Calculated properties

At the r²SCAN level, Th4Sb3N4 (space group Amm2) shows a Sb 5p orbital occupancy per atom of 3.5, a normalized first moment of the occupied Sb 5p projected density of states about EF of -2.19 eV, a N 2p orbital occupancy per atom of 3.8 and a normalized first moment of the occupied N 2p projected density of states about EF of -2.66 eV. According to r²SCAN, WTl6O12 (space group R-3, #148) has an E(VB) − E(VB−1) of 0.00 eV. At the r²SCAN level, Mg3Zn5Ga2 (space group C2/c) shows an imaginary part of the interband dielectric function at 0.5 eV of 162, an imaginary part of the interband dielectric function at 0.75 eV of 114, an imaginary part of the interband dielectric function at 1 eV of 95, an imaginary part of the interband dielectric function at 1.25 eV of 80, an imaginary part of the interband dielectric function at 1.5 eV of 55 and an imaginary part of the interband dielectric function at 2 eV of 27. According to r2SCAN+rVV10 shifted to the HSE06 gap, CsRbAsP2 (space group Fmmm) has a refractive index at 589 nm for light polarized along a of 2.23, a refractive index for 589 nm light polarised parallel to the b-axis of 2.09 and a nc(589 nm) of 4.35. At the r²SCAN level, Ti6Ba2O11N2 (space group Cm, #8) shows a me* of 4.00 m_0. At the r²SCAN level, FeB2 (space group Pnma, #62) shows a C11 of 637 GPa, a C12 of 181 GPa, a C13 of 152 GPa, a C22 of 774 GPa, a C23 of 133 GPa and a C33 of 616 GPa. According to r²SCAN, Ir9FeTi2 (space group P4/mmm, #123) has a Fe-site μ_spin magnitude (incl. SOC) of 3.22 Bohr magnetons and a total spin magnetization with SOC of 3.23 μB per formula unit. According to r2SCAN+rVV10 shifted to the HSE06 gap, SrLiTeI (space group R-3m, #166) has a refractive index for 589 nm light polarised normal to the c axis of 2.17 and a nc(589 nm) of 2.16.